## amorphous In-Zn oxide (In:Zn = 5:1), In atom (bonded to 6 O; 3.62 Å from the defect) at an O vacancy with one H 2.1 Å away (charge -1; as H on metal; the missing O was bonded to 3 In; the metals nearest to the vacant site are In at 1.7 Å, In at 1.8 Å, In at 2.2 Å, In at 3.6 Å and In at 3.9 Å)
r2SCAN results
remark: not checked against measurements; a learned potential made the glass; the structure isn't a minimum in HSE06; metals trap two of the electrons, and in HSE06 such forms are almost never as stable as charge +1; without the cell's charged background, about 0.2 eV higher per unit of positive charge; with the core hole its sign may differ
initial-state In 1s binding-energy shift (relative to its element's mean in the defect-free film): -0.14 eV
initial-state In 1s binding-energy shift (relative to the same atom without the defect): -0.01 eV

## a-In–Ga–Zn–O with cation ratio In:Ga:Zn = 2:1:1, In atom (bonded to 6 O; 3.75 Å from the defect) at an O vacancy (charge +2; the missing O was bonded to 3 In and 1 Zn; nearest metals In at 2.2 Å, In at 2.4 Å, In at 2.4 Å, Zn at 2.9 Å and Ga at 3.5 Å)
r2SCAN results
remark: not checked against measurements; a learned potential made the glass; includes a lasting rearrangement of the glass; without the cell's charged background, about 0.2 eV higher per unit of positive charge; with the core hole its sign may differ
initial-state In 1s binding-energy shift (relative to its element's mean in the defect-free film): -0.29 eV
initial-state In 1s binding-energy shift (relative to the same atom without the defect): 0.12 eV

## a-In–Ga–Zn–O with cation ratio In:Ga:Zn = 4:1:1, In atom (bonded to 6 O; 2.31 Å from the defect) at an O vacancy (charge +2; the missing O was bonded to 4 In; nearest metals In at 2.0 Å, In at 2.3 Å, In at 2.5 Å, In at 2.6 Å and In at 3.1 Å)
r2SCAN results
remark: not checked against measurements; a learned potential made the glass; includes a lasting rearrangement of the glass; without the cell's charged background, about 0.2 eV higher per unit of positive charge; with the core hole its sign may differ
initial-state In 1s binding-energy shift (relative to its element's mean in the defect-free film): -0.14 eV
initial-state In 1s binding-energy shift (relative to the same atom without the defect): 0.28 eV

## amorphous InGaO_x (In/Ga = 1/5), In atom (bonded to 6 O; to 5 O without the defect; 2.78 Å from the defect) at interstitial H (charge +1; as a hydroxyl; nearest metals Ga at 2.5 Å, Ga at 2.6 Å, In at 2.8 Å, Ga at 2.8 Å and Ga at 2.8 Å)
r2SCAN results
remark: not checked against measurements; a learned potential made the glass; includes a lasting rearrangement of the glass; without the cell's charged background, about 0.2 eV higher per unit of positive charge; with the core hole its sign may differ
initial-state In 1s binding-energy shift (relative to its element's mean in the defect-free film): 0.03 eV
initial-state In 1s binding-energy shift (relative to the same atom without the defect): -0.16 eV

## a-In–Ga–Zn–O with cation ratio In:Ga:Zn = 3:1:1, In atom (with a share of the trapped electrons; neighbours O at 2.11, 2.17, 2.40 and 2.42 Å; nearest metal Zn at 2.57 Å; 2.39 Å from the defect) at an O vacancy holding one H (charge -1; as H on metal; the missing O was bonded to 2 In and 2 Zn; nearest metals Zn at 1.7 Å, Zn at 1.9 Å, In at 2.4 Å, Zn at 2.5 Å and Ga at 3.2 Å)
r2SCAN results
remark: not checked against measurements; a learned potential made the glass; it may ionize in a larger cell; metals trap two of the electrons, and in HSE06 such forms are almost never as stable as charge +1; includes a lasting rearrangement of the glass; without the cell's charged background, about 0.2 eV higher per unit of positive charge; with the core hole its sign may differ
initial-state In 1s binding-energy shift (relative to its element's mean in the defect-free film): 0.13 eV
initial-state In 1s binding-energy shift (relative to the same atom without the defect): -0.25 eV

## a-In2O3, In atom (bonded to 5 O; 3.80 Å from the defect) at an O vacancy holding one H (charge +1; as H on metal; the missing O was bonded to 4 In; nearest metals In at 2.3 Å, In at 2.4 Å, In at 2.5 Å, In at 2.5 Å and In at 3.0 Å)
r2SCAN results
remark: not checked against measurements; a learned potential made the glass; without the cell's charged background, about 0.2 eV higher per unit of positive charge; with the core hole its sign may differ
initial-state In 1s binding-energy shift (relative to its element's mean in the defect-free film): -0.25 eV
initial-state In 1s binding-energy shift (relative to the same atom without the defect): 0.19 eV

## amorphous In-Ga-Zn oxide (In:Ga:Zn = 5:1:6), In atom (bonded to 5 O; 2.82 Å from the defect) at an O vacancy holding one H (charge +1; as H on metal; the missing O was bonded to 3 In and 1 Ga; nearest metals Ga at 1.7 Å, In at 2.4 Å, In at 2.4 Å, In at 2.8 Å and Zn at 3.5 Å)
r2SCAN results
remark: not checked against measurements; a learned potential made the glass; without the cell's charged background, about 0.2 eV higher per unit of positive charge; with the core hole its sign may differ
initial-state In 1s binding-energy shift (relative to its element's mean in the defect-free film): -0.04 eV
initial-state In 1s binding-energy shift (relative to the same atom without the defect): 0.18 eV

## amorphous In-Ga-Zn oxide (In:Ga:Zn = 5:1:3), In atom (bonded to 6 O; 3.86 Å from the defect) at an O vacancy with one H 2.5 Å away (charge -1; as H on metal; the missing O was bonded to 2 In, 1 Ga and 1 Zn; the metals nearest to the vacant site are In at 1.8 Å, In at 1.9 Å, In at 2.7 Å, In at 3.3 Å and Ga at 3.6 Å)
r2SCAN results
remark: not checked against measurements; a learned potential made the glass; it may ionize in a larger cell; metals trap two of the electrons, and in HSE06 such forms are almost never as stable as charge +1; without the cell's charged background, about 0.2 eV higher per unit of positive charge; with the core hole its sign may differ
initial-state In 1s binding-energy shift (relative to its element's mean in the defect-free film): 0.00 eV
initial-state In 1s binding-energy shift (relative to the same atom without the defect): -0.14 eV

## amorphous InGaO_x (In/Ga = 3/1), In atom (bonded to 5 O and 1 H; to 5 O without the defect; 1.94 Å from the defect) at interstitial H (charge -1; as H on metal; nearest metals In at 1.8 Å, In at 1.9 Å, Ga at 2.8 Å, In at 3.1 Å and In at 3.4 Å)
r2SCAN results
remark: not checked against measurements; a learned potential made the glass; usually not the lowest form at this charge; without the cell's charged background, about 0.2 eV higher per unit of positive charge; with the core hole its sign may differ
initial-state In 1s binding-energy shift (relative to its element's mean in the defect-free film): -0.43 eV
initial-state In 1s binding-energy shift (relative to the same atom without the defect): -0.44 eV

## amorphous InGaO_x (In/Ga = 2/1), In atom (bonded to 7 O; 3.92 Å from the defect) at interstitial H (charge -1; as H on metal; nearest metals In at 1.8 Å, In at 1.9 Å, In at 2.9 Å, In at 3.0 Å and Ga at 3.7 Å)
r2SCAN results
remark: not checked against measurements; a learned potential made the glass; usually not the lowest form at this charge; without the cell's charged background, about 0.2 eV higher per unit of positive charge; with the core hole its sign may differ
initial-state In 1s binding-energy shift (relative to its element's mean in the defect-free film): 0.24 eV
initial-state In 1s binding-energy shift (relative to the same atom without the defect): 0.02 eV

## a-In–Ga–Zn–O with cation ratio In:Ga:Zn = 10:1:1, In atom (neighbours O at 2.08, 2.12, 2.13 and 2.25 Å; H at 1.76 Å; nearest metal In at 3.14 Å; 1.76 Å from the defect) at an O vacancy holding one H (charge +1; as H on metal; the missing O was bonded to 2 In and 1 Ga; nearest metals In at 1.8 Å, In at 2.2 Å, Ga at 2.8 Å, In at 3.2 Å and In at 3.6 Å)
r2SCAN results
remark: not checked against measurements; a learned potential made the glass; without the cell's charged background, about 0.2 eV higher per unit of positive charge; with the core hole its sign may differ
initial-state In 1s binding-energy shift (relative to its element's mean in the defect-free film): 0.53 eV
initial-state In 1s binding-energy shift (relative to the same atom without the defect): 0.65 eV

## amorphous In-Zn oxide (In:Zn = 2:1), In atom (bonded to 5 O; 2.68 Å from the defect) at interstitial H (charge +1; as a hydroxyl; nearest metals Zn at 2.3 Å, Zn at 2.4 Å, In at 2.7 Å, Zn at 2.9 Å and In at 2.9 Å)
r2SCAN results
remark: not checked against measurements; a learned potential made the glass; without the cell's charged background, about 0.2 eV higher per unit of positive charge; with the core hole its sign may differ
initial-state In 1s binding-energy shift (relative to its element's mean in the defect-free film): 0.16 eV
initial-state In 1s binding-energy shift (relative to the same atom without the defect): 0.22 eV